When the unimolecular dissociation pathway TaCl4(NSi2H6)⁻ → NSi2H6⁻ + TaCl4 in vacuum is calculated with ωB97M-V//ωB97X-D3(BJ) (remark: not checked against measurements), the ΔE_diss(0 K) is 3.31 eV.
We ran r2SCAN on a substitutional erbium impurity at the silicon site in tetragonal ordered Ge0.25Si0.75 (P-4m2) (chemically ordered alloy, 2g lattice site, coordination shell of 2 Si and 2 Ge with mean radius 2.38 Å) and found that its Er–Ge nearest-neighbour bond length for charge +1 is 2.65 Å, its magnitude of the Er displacement from its lattice site for defect charge +1 is 0.90 Å, its Er–Si nearest-neighbour bond length for charge 0 is 2.63 Å, its magnitude of the Er displacement from its lattice site for defect charge 0 is 1.46 Å, its Er–Si nearest-neighbour bond length for charge -1 is 2.78 Å and its magnitude of the Er displacement from its lattice site for defect charge -1 is 0.89 Å.
We ran r2SCAN + SOC + Boltzmann transport with a constant mean free path on tetragonal Zr9Ni11 (I4/m) (geometry optimized at the r²SCAN level) (remark: the same calculation in r2SCAN missed its lab check) and found that its low-field ordinary Hall constant at 295 K for a field applied along the a direction (positive if hole-like) is 3.83 ×10⁻¹⁰ m³/C, its low-field ordinary Hall coeff. (295 K, B ∥ c, n-type negative) is 7.56 ×10⁻¹⁰ m³/C and its ordinary ⟨RH⟩ (295 K, B → 0, orientation average) is 5.08 ×10⁻¹⁰ m³/C.
When Si2_ad → 2 Si_ad on Ru(10-15) is calculated with harmonic transition-state theory on optB88-vdW//rev-vdW-DF2 (remark: the same calculation in rev-vdW-DF2 missed its lab check on barriers; an adsorbate's atoms are at most weakly bonded to each other), the log10 k_fwd (s⁻¹) at 200 °C is 6.2, the log10 k_fwd (s⁻¹) at 300 °C is 7.3 and the log10 k_fwd (s⁻¹) at 400 °C is 8.2.
When a free-standing (110)-cut membrane of rutile-structured SnO2 (P42/mnm) comprising 4 cationic layers (2×1 supercell, 2 × (NH substituted for O) per 43 Å² cell on each surface) is calculated with PBEsol on r2SCAN+rVV10 geometries (remark: not checked against measurements), the surface formation energy (mean of both faces, relative to the crystal and free NH3 and H2O at 0 K) is 1.3 J m⁻², the energy relative to the bulk rutile (P42/mnm) phase and free NH3 and H2O at 0 K is 423.6 meV per cation and the reaction energy ΔE per replacement of O with NH on the pristine film, consuming NH3 and releasing H2O (negative if favourable) is 0.170 eV.
When a free pair of neutral germanium and lutetium atoms (ΔE = E_pair − ΣE_atom, lowest electronic state identified) is calculated with scalar-relativistic Hartree-Fock (remark: not checked against measurements), the pair interaction energy at an interatomic distance of 2.4 Å is -1.304 eV.
When an interstitial tantalum atom in monoclinic hafnium oxide (net spin moment: 0 μB for charge +1, 1 μB for charge 0) is calculated with HSE06 (remark: the carrier changes its orbital on the way; from an extrapolated curve; such barriers missed their lab check, and real ones can be far lower), the classical electron trapping barrier from configuration-coordinate potential energy curves, defect charge +1 before capture is 0.02 eV.
We ran LDA on Al-substituted perovskite CaTiO3 (1 Al_Ti + 1 H_i per 8 f.u.) (most favorable arrangement found, cell and ions relaxed, space group P1, referred to pseudo-cubic axes a ≤ b ≤ c) (remark: the same calculation in r2SCAN+rVV10 missed its lab check; the cell is polar, so this may be a frozen ferroelectric's response) and found that its soft-mode frequency ωs in the a direction is 136 cm^-1, its soft TO mode frequency for E ∥ b is 97 cm^-1, its ω_soft (E ∥ c) is 97 cm^-1, its fractional soft-mode contribution to ε_ion along a is 0.12, its relative contribution of the soft mode to the lattice dielectric constant along b is 0.13 and its c-axis soft-mode contribution normalized to the c-axis ionic dielectric constant is 0.15.
When MoO2Cl2 adsorbed on a full inhibitor layer of HCOOH (bound by HCOOH → CHO2* + ½ H2; 7.2 per nm²) on pristine Mo(110) (lateral cell area: 1.54 nm²) is calculated with rev-vdW-DF2//r2SCAN+rVV10 (remark: not checked against measurements; the adsorbed precursor is ionized, so this holds only at about one per cell), the adsorption energy for molecular (undissociated) adsorption, negative if favourable is -0.64 eV.
When gallium on the nitrogen site in wurtzite gallium nitride (net spin moment: 0 μB for charge +4, 1 μB for charge +3) is calculated with r2SCAN (remark: one charge is never the lowest (negative U); this method missed its lab check), the E(4+/3+) - E_VBM is 0.40 eV and the E_CBM - E(4+/3+) is 1.97 eV.
When a Zn atom (bonded to 4 O; 3.31 Å from the defect) at interstitial H (charge -1; as a hydroxyl; nearest metals Ga at 2.5 Å, Ga at 2.7 Å, In at 2.7 Å, Ga at 3.3 Å and Zn at 3.3 Å) in InGaZnO4 (amorphous, low density, 5.24 g/cm³) is calculated with HSE06 on r2SCAN geometries (remark: such values missed their lab check; a learned potential made the glass; metals trap two of the electrons, and in HSE06 such forms are almost never as stable as charge +1; includes a lasting rearrangement of the glass), the ⁶⁷Zn quadrupole coupling C_Q (eQV_zz/h) is 20.9 MHz.
When antipolar Pbca HfO2 co-doped with 12.5% Al and 6.25% Ge on the cation sublattice and charge-compensated by 3.12% vacancies on the O sublattice (zero stress, one Hf26Al4Ge2O62 special quasirandom structure (SQS)) is calculated with r2SCAN (remark: not checked against measurements; the polar phase is strongly distorted), the ΔE relative to the polar Pca2_1 phase is 6.4 meV per formula unit.
When C2H4_ad → CH2CH_ad + H_ad on δ-Ni2Si (100) (Ni-terminated, axes b < a < c) is calculated with harmonic transition-state theory on r2SCAN+rVV10//rev-vdW-DF2 (remark: the same calculation in rev-vdW-DF2 missed its lab check on barriers), the log10 k_fwd (s⁻¹) at 200 °C is 4.2, the log10 k_fwd (s⁻¹) at 300 °C is 5.6, the log10 k_fwd (s⁻¹) at 400 °C is 6.6, the common logarithm of the rate constant of the back reaction in s⁻¹ per site, at 300 °C and unit coverages is 9.3 and the log10 of the probability of reaction per surface impingement from the gas at 300 °C is 0.0.
When a Ga atom (bonded to 4 O; 2.75 Å from the defect) at an O vacancy holding one H (charge -1; as H on metal; the missing O was bonded to 1 In and 2 Ga; nearest metals Ga at 1.7 Å, Ga at 1.9 Å, In at 2.0 Å, In at 3.2 Å and Ga at 3.2 Å) in amorphous In-Ga mixed oxide with a molar In-to-Ga ratio of 3:1 is calculated with LAK on r2SCAN geometries (remark: such values missed their lab check; a learned potential made the glass; it may ionize in a larger cell; metals trap two of the electrons, and in HSE06 such forms are almost never as stable as charge +1), the ⁷¹Ga quadrupole coupling constant (C_Q) is 19.8 MHz.
We ran HSE06 on tetragonal Zr2Ni2In (P4/mbm) (geometry optimized at the r²SCAN level) and found that its ρ₀λ product along a (constant mean free path approximation) is 31.2 ×10⁻¹⁶ Ω m², its product of bulk resistivity and electron mean free path for current along c, with constant mean free path is 7.97 ×10⁻¹⁶ Ω m² and its ratio λ/⟨σ⟩ of mean free path to direction-averaged conductivity (constant λ) is 15.8 ×10⁻¹⁶ Ω m².
When interstitial O in a non-crystalline In-Ga-Zn mixed oxide (In:Ga:Zn = 1:4:1 by moles of metal) (at a site where it rests at charge 0 as a peroxide ion, with O bonded to Ga at 1.91 Å, Zn at 1.94 Å, and O bonded to Ga at 1.86 Å, In at 2.26 Å) is calculated with HISS (remark: a learned potential made the glass; not checked against measurements, and a related check on crystals missed; a single hole may be bound too weakly; one site in one model; includes a lasting rearrangement of the glass), the effective U of the defect is -1.38 eV.
When [Fe(CH3N5)(OH)(H2O)4]2+ in water (octahedral, sextet, ligand bound by 1 ring N, protonated at ring N; ligand, in any protonation state: 5-aminotetrazolate) is calculated with ωB97M-V/SMD//B3LYP-D4 with 12 explicit outer waters, the Σq_IAO(outer H2O) is 0.58 e.
When an O atom (bonded to C and Si; one of 3 alike) of gaseous trimethoxy(phenyl)silane (SiPh(OMe)3) (isolated molecule) is calculated with HSE06 ΔSCF on r2SCAN+rVV10 geometries, the O 1s core-electron binding energy (CEBE) relative to vacuum after calibration to a single measured line is 537.79 eV and the XPS chemical shift of O 1s vs. O bonded to 2 H in H2O(g) is -2.11 eV.
When an H atom (neighbours Zn at 1.64 Å (which has 3 O), Zn at 1.68 Å (3 O); nearest O at 2.85 and 2.92 Å) at an O vacancy holding two H (charge +1; as two H on metals; the missing O was bonded to 4 Zn; nearest metals Zn at 1.8 Å, Zn at 2.1 Å, Zn at 2.5 Å, Zn at 2.8 Å and Ga at 3.4 Å) in amorphous In-Ga-Zn-O (In:Ga:Zn = 1:3:6) is calculated with HSE06 on r2SCAN geometries (remark: a learned potential made the glass; the structure isn't a minimum in HSE06; this form is never the stable one in HSE06), the ¹H Fermi contact hyperfine coupling is 5.4 MHz, the smallest-magnitude principal value of the ¹H hyperfine tensor is 4.1 MHz, the ¹H HFCC (intermediate-magnitude principal component) is 4.5 MHz and the ¹H hyperfine coupling tensor principal component (largest in magnitude) is 7.4 MHz.
When one impact of a neutral 25 eV Ar atom on bare Si0.5Ge0.5(100), with buckled dimers (p(2×2)) (incident along the normal, aimed at a point 0.1 Å from the middle of the widest gap between the top atoms, on a line that passes 0.51 Å from Ge 2.9 Å below the top and 1.52 Å from Ge 4.3 Å below the top, slab at 0 K, depths below the host's highest atom, negative above it) is calculated with r2SCAN molecular dynamics (remark: one trajectory, not a mean), the potential energy change at 206.6 fs is 11.77 eV and the potential energy change at 500.4 fs is 7.60 eV.
We ran r2SCAN+rVV10 on a two-Si-backed N dangling-bond trap near Si3N4 on polar-face GaN (1.8 Å into the amorphous Si3N4 from interface 2, the N face, (000-1), of GaN against Si3N4, total charge 0, reaction: among the atoms of N• + H2, a step that breaks N-H and N-H and forms N-H) (remark: one path at one site in one model; not checked against measurements) and found that its ΔE_rxn (separated reactants → separated products) is -0.04 eV.
When the reaction In(CH3)3(g) + NH2* → NH(In(CH3)2)* + CH4(g) (exchange with a surface group; the two bonds swap partners) at a surface In atom on H/InN(0001), with the reaction site excluded from the H coverage (75% H coverage of the top-layer atoms, H bonded to a neighbouring In, lateral cell area 1.30 nm²) is calculated with rev-vdW-DF2//r2SCAN+rVV10 (remark: not checked against measurements; the surface rearranged as it relaxed), the adsorption energy of the reactant before it reacts (negative values mean binding) is -0.46 eV, the E(separated products) − E(separated reactants) is -1.10 eV, the E_rxn with the gaseous product still adsorbed, relative to the separated reactants is -1.36 eV and the product desorption energy is 0.27 eV.
We ran HSE06 on an interstitial magnesium atom in cubic carbon (C) (Fd-3m) (using elemental reference phases for the atomic chemical potentials) (remark: a lower state may be missing; not checked against measurements) and found that its midgap formation energy is 17.84 eV, its preferred defect charge q with the electron chemical potential at mid-gap is 1 e, its formation energy at the VBM for charge state +2 is 12.89 eV, its formation energy at the VBM for charge state +1 is 15.19 eV and its formation energy at the VBM for charge state 0 is 18.19 eV.
We ran r2SCAN on oxygen interstitial migration in cubic cobalt monosilicide (CoSi) (P213) (remark: not checked against measurements) and found that its migration barrier for 3D diffusion without ZPE correction is 1.08 eV and its Em (3D diffusion, with ZPE) is 1.04 eV.
We ran r2SCAN on C on Si's site next to O on N's site in β-Si3N4 (P63/m) (charge +1, Cs symmetry, local vibrational mode: the 3rd highest of 3, in a phonon gap) (remark: may lie within the host's longitudinal optical band) and found that its normalized kinetic energy distribution (KED) weight in the mode for a neighboring N atom 1.38 Å away from the defect's C is 0.04.
When LaRh3 (P63/mmc) (r2SCAN structure) is calculated with r2SCAN + Boltzmann transport with a constant mean free path (remark: not checked against measurements), the three-axis average of the transverse orbital MR at a field-mean free path product of 100 T nm is 5.0 %, the three-axis average of the transverse orbital MR at a field-mean free path product of 1000 T nm is 81 %, the relative resistivity change from orbital motion in a longitudinal magnetic field, averaged over three axes at Bℓ = 100 T nm is 2.0 % and the relative resistivity change from orbital motion in a longitudinal magnetic field, averaged over three axes at Bℓ = 1000 T nm is 20 %.
When the reaction NiCp(NO)(g) + 2 SiH3N(CH3)2(g) → NiSi2(s) + 2 CH3NCH2(g) + 2 C2H2(g) + CO(g) + 9/2 H2(g) + 1/2 N2(g) is calculated with ωB97M-V with measured sublimation enthalpies and rev-vdW-DF2's formation energy of the solid (remark: this method missed its lab check), the reaction enthalpy ΔH at T = 298 K is 2.43 eV.
We ran transition-state theory on HSE06-D3(BJ)//r2SCAN+rVV10 on the reaction CF3C2H4SH → C3H4F3S* + H* (by S-H scission, opening one of the surface's Si-O bonds) on methylated amorphous SiO2 (a model of SiOCH), with 2.8 Si-CH3 and 1.4 OH per nm² (1.45 nm² cell, gas at 10 Pa) (remark: r2SCAN+rVV10 missed its lab check on sticking probabilities; one patch of a glass that a learned potential made; the product can fall back, so it assumes a further step that takes 1 s; the slab may have a lower form; with estimated vibrations) and found that its log10 of the net rate per site in s⁻¹ at 150 °C, for this reaction in the absence of competing ones is -17.5, its log10 of the net rate per site in s⁻¹ at 250 °C, for this reaction in the absence of competing ones is -16.9, its log10 of the net rate per site in s⁻¹ at 350 °C, for this reaction in the absence of competing ones is -16.6 and its log10 of the net rate per site in s⁻¹ at 450 °C, for this reaction in the absence of competing ones is -16.3.
We ran transition-state theory on rev-vdW-DF2//r2SCAN+rVV10 on 1-hexyne adsorbed on pristine W(110) (at a gas pressure of 10 Pa, in a 1.13 nm² simulation cell) (remark: this method missed its lab check on desorption) and found that its log10(θ) at adsorption-desorption equilibrium for the intact molecule, 250 °C, reactions ignored is 0.0.
When the P21/c monoclinic phase of HfO2 with Gd dopants at 6.25% of cation sites and charge-neutralizing O vacancies at 1.56% of sites (+2% biaxial strain relative to the polar phase's (111) plane, lowest-energy orientation for this phase, one Hf30Gd2O63 SQS cell) is calculated with r2SCAN (remark: not checked against measurements), the average low-frequency dielectric constant at constant strain is 18.4, the static permittivity normal to the film at fixed strain, with its long axis at about 55° to the film's normal, its twofold axis at about 55° to the film's normal and the normal within its obtuse angle is 19.1, the ε∞ (mean) is 4.62, the ε_min^S (static, smallest principal value) is 15.4, the intermediate principal component of the static permittivity tensor (clamped) is 19.6 and the highest principal static k value at fixed strain is 20.2.
We ran HSE06 on r2SCAN geometries on a Zn atom (neighbours O at 1.91, 1.96 and 1.96 Å; nearest metal Ga at 2.84 Å; 1.73 Å from the defect) at an O vacancy (charge +1; the missing O was bonded to 1 In, 1 Ga and 1 Zn; nearest metals Ga at 1.6 Å, Zn at 1.7 Å, In at 2.3 Å, Zn at 3.4 Å and In at 3.5 Å) in amorphous In-Ga-Zn-O (In:Ga:Zn = 5:1:3) (remark: not checked against measurements; a learned potential made the glass; it may ionize in a larger cell; the isotropic part lacks core polarization; this form is never the stable one in HSE06) and found that its isotropic HFCC of ⁶⁷Zn is 126 MHz, its smallest-magnitude principal value of the ⁶⁷Zn hyperfine tensor is 116 MHz, its principal ⁶⁷Zn hyperfine coupling constant of intermediate magnitude is 120 MHz and its ⁶⁷Zn hyperfine tensor eigenvalue of greatest magnitude is 144 MHz.
When Ru_4 on clean NiAl(110) (non-reacted adsorption configuration) is calculated with r2SCAN+rVV10 (remark: this method missed its lab check; its magnetic state differs between methods), the energy of the heaped or upright form less the flat-lying form is 1.93 eV.